DFT results

Q: What does GGA-PBEsol give for ordered Hg0.5Cd0.5Se in P3m1, #156 (+1.5% shear strain between [1-100] and [0001])?
A: The strain energy is 0.235 meV per atom and the shear stress component is 0.174 GPa.

Task: estimate the LDA result for an ultrathin sheet of molybdenum ditelluride (+1.5% uniaxial strain in its plane, at right angles to a shortest lattice vector, other dimensions held).
Answer: strain energy 2.921 meV per atom and uniaxial stress as force per unit width (positive for tension) 1.570 N/m

Task: estimate the GGA-PBEsol result for cadmium pyroantimonate in Fd-3m, #227 (+3% uniaxial strain along [001], other dimensions held) (remark: doubtful).
Answer: strain energy 8.925 meV per atom

Q: What does PET-OMAD-S (machine-learned potential) give for ordered Ge0.5Si0.5O2 in P2/c, #13 (-1% biaxial strain in the (001) plane)?
A: The strain energy is 2.816 meV per atom and the half-trace of the in-plane stress tensor (compression negative) is -5.458 GPa.

Q: What does rigid-ion Morse (force field) give for ordered Sn0.5Ge0.25Si0.25O2 in Pm, #6 (+3% biaxial strain in the (001) plane)?
A: The strain energy is 20.25 meV per atom and the half-trace of the in-plane stress tensor (compression negative) is 10.02 GPa.

Task: estimate the rev-vdW-DF2 result for ordered AgTa0.5Nb0.5O3 in R3, #146 (-2% biaxial strain in the (0001) plane).
Answer: strain energy 7.810 meV per atom and half-trace of the in-plane stress tensor (compression negative) -5.191 GPa

Task: estimate the GGA-PBEsol result for PbSiGe2 in P-4m2, #115 (-0.5% uniaxial strain along [110]).
Answer: strain energy 0.110 meV per atom and axial stress under uniaxial loading (tensile positive) -0.276 GPa

Task: estimate the LDA result for Na3ClI2 in P-3m1, #164 (-1.5% biaxial strain in the (0001) plane).
Answer: strain energy 1.481 meV per atom and half-trace of the in-plane stress tensor (compression negative) -0.594 GPa

Task: estimate the PBE+D3(BJ) result for NbMo3S3Se2Te3 in Pm, #6 (+2.25% uniaxial strain along [100], other dimensions held).
Answer: strain energy 4.570 meV per atom and axial stress under uniaxial loading (tensile positive) 3.285 GPa

Task: estimate the PET-OMAD-S (machine-learned potential) result for Ag3Cd3Sn2 in Pmm2, #25 (+1.5% shear strain between [001] and [100]) (remark: doubtful: it relaxed to a cell whose proportions differ from the given one's by over 8%).
Answer: strain energy 0.165 meV per atom and shear stress component 0.173 GPa

Q: What does GGA-PBE give for tetragonal lead titanate (-0.8% uniaxial strain along [001])?
A: The strain energy is 0.171 meV per atom and the axial stress under uniaxial loading (tensile positive) is -0.214 GPa.

Q: What does GGA-PBE give for IrCo3Si4 in R3, #146 (+4.5% shear strain between [0001] and [1-100])?
A: The strain energy is 7.103 meV per atom and the shear stress component is 4.412 GPa.

Q: What does GGA-PBEsol give for W2MoO9 in Cmmm, #65 (+0.75% uniaxial strain along [001])?
A: The strain energy is 1.324 meV per atom and the axial stress under uniaxial loading (tensile positive) is 4.103 GPa.

Task: estimate the MACE-MPA-0 (machine-learned potential) result for ilmenite cadmium metastannate in R-3, #148 (-1.5% biaxial strain in the (0001) plane).
Answer: strain energy 5.347 meV per atom and half-trace of the in-plane stress tensor (compression negative) -4.257 GPa

Task: estimate the r²SCAN result for In4PO4I in C2/m, #12 (+3% uniaxial strain along [100]).
Answer: strain energy 3.161 meV per atom and axial stress under uniaxial loading (tensile positive) 1.869 GPa

Q: What does Tersoff (force field) give for wurtzite ZnO in P63mc (+2.4% uniaxial strain along [0001])?
A: The strain energy is 3.198 meV per atom and the axial stress under uniaxial loading (tensile positive) is 3.734 GPa.

Q: What does r²SCAN give for LiCuTi4S8 in F-43m, #216 (+1% uniaxial strain along [111])?
A: The strain energy is 0.576 meV per atom and the axial stress under uniaxial loading (tensile positive) is 1.023 GPa.

Task: estimate the vdW-DF result for alpha-tin monoxide (-1% biaxial strain in the (001) plane) (remark: doubtful: it relaxed to a cell whose proportions differ from the given one's by over 8%).
Answer: strain energy 1.605 meV per atom and half-trace of the in-plane stress tensor (compression negative) -1.246 GPa

Q: What does GFN1-xTB (tight binding) give for SnSi3Ge4 in I-42m (+2.4% shear strain between [001] and [110])?
A: The strain energy is 1.824 meV per atom and the shear stress component is 1.005 GPa.

Q: What does r²SCAN give for Pb3CdTe4 in Imma (-2.4% biaxial strain in the (100) plane)?
A: The strain energy is 16.12 meV per atom and the half-trace of the in-plane stress tensor (compression negative) is -3.374 GPa.

Task: estimate the GGA-PBEsol result for yttrium orthoaluminate in R-3c, #167 (+0.5% biaxial strain in the (0001) plane).
Answer: strain energy 0.673 meV per atom and half-trace of the in-plane stress tensor (compression negative) 2.455 GPa

Q: What does Stillinger-Weber (force field) give for HgZnS2 in R3m (+3% biaxial strain in the (0001) plane, other dimensions held)?
A: The strain energy is 23.69 meV per atom and the half-trace of the in-plane stress tensor (compression negative) is 5.346 GPa.

Q: What does PET-OMat-S (machine-learned potential) give for Co3Al5 in Pm, #6 (+2% biaxial strain in the (001) plane, other dimensions held)?
A: The strain energy is 10.10 meV per atom and the half-trace of the in-plane stress tensor (compression negative) is 5.883 GPa.

Q: What does MACE-MPA-0 (machine-learned potential) give for HfZr2TiO8 in I-4 (-1% uniaxial strain along [110])?
A: The strain energy is -0.414 meV per atom and the axial stress under uniaxial loading (tensile positive) is 1.023 GPa.

Task: estimate the PET-OMAD-S+D3(BJ) (machine-learned potential) result for sodium hexafluoroantimonate in Fm-3m, #225 (+1.6% uniaxial strain along [110], other dimensions held).
Answer: strain energy 0.505 meV per atom and axial stress under uniaxial loading (tensile positive) 0.546 GPa

Task: estimate the SevenNet-0 (machine-learned potential) result for MgZn2O3 in Imm2 (-1.2% uniaxial strain along [001]).
Answer: strain energy 0.296 meV per atom and axial stress under uniaxial loading (tensile positive) -0.626 GPa

Task: estimate the PET-OMAD-S+D3(BJ) (machine-learned potential) result for ordered W0.5Mo0.5Se2 in Pmmn, #59 (-4.5% uniaxial strain along [001], other dimensions held).
Answer: strain energy 26.25 meV per atom and axial stress under uniaxial loading (tensile positive) -10.43 GPa

Task: estimate the PET-MAD-S 1.6 (machine-learned potential) result for sylvanite (AuAgTe4) (-4.5% biaxial strain in the (100) plane).
Answer: strain energy 25.03 meV per atom and half-trace of the in-plane stress tensor (compression negative) -3.197 GPa

Task: estimate the PET-MAD-S 1.6 (machine-learned potential) result for ordered InP0.875As0.125 in R3, #146 (-1.2% uniaxial strain along [0001]).
Answer: strain energy 0.958 meV per atom and axial stress under uniaxial loading (tensile positive) -1.075 GPa

Q: What does PET-OMAD-S (machine-learned potential) give for CoNi3Si8 in Pmmm (-1% biaxial strain in the (001) plane)?
A: The strain energy is 2.343 meV per atom and the half-trace of the in-plane stress tensor (compression negative) is -2.953 GPa.

Task: estimate the PET-OMAD-S (machine-learned potential) result for an ultrathin sheet of MoReS4 (+2% biaxial strain in its plane).
Answer: strain energy 8.557 meV per atom and average in-plane stress (tensile positive) 2.388 N/m

Task: estimate the r²SCAN result for GaSc3O6 in R3, #146 (+0.5% biaxial strain in the (0001) plane).
Answer: strain energy 0.600 meV per atom and half-trace of the in-plane stress tensor (compression negative) 1.946 GPa